{"compound": "WSSe", "space_group": "P-3m1", "system": "sheet, 1 layer", "method": "r2SCAN+D3(BJ)", "average nearest-neighbor distance ⟨dNN⟩ [Å]": 2.451, "thickness between the outermost atoms [Å]": 3.228, "lattice parameter a [Å]": 3.236}
{"compound": "Pt2S2SeTe", "space_group": "P3m1", "system": "Cl substituting for Se, 1 in 4", "method": "rev-vdW-DF2", "average DOS within approximately ±0.4 eV of the Fermi level [states/eV per atom]": 0.331}
{"compound": "ordered PbS0.5Se0.5(11-20)", "space_group": "R-3m", "system": "thickness t = 6.4 Å", "method": "LDA", "remark": "doubtful: it includes the strain energy of another functional's geometry", "surface energy [J m⁻²]": 0.79}
{"compound": "Cr3AlO4Cl4", "system": "neutral O vacancy (next to 4 Cr) in a sheet, 24-atom cell", "method": "LDA", "remark": "doubtful", "electron affinity [eV]": 5.21}
{"compound": "NiW3(1 1 1)", "space_group": "Pm-3m", "system": "thickness t = 6.7 Å", "method": "EAM (force field)", "surface energy [J m⁻²]": 2.08}
{"compound": "SnGe3S5Se3", "system": "two-dimensional crystal", "method": "HSE06", "remark": "doubtful", "ionization potential [eV]": 6.24}
{"compound": "W3Ta2C2N3", "space_group": "P3m1", "method": "WC", "average DOS within approximately ±0.4 eV of the Fermi level [states/eV per atom]": 0.175}
{"compound": "beta-LiAsSe2(0 1 0)", "system": "thickness t = 5.4 Å", "method": "PW91", "electron affinity [eV]": 4.27}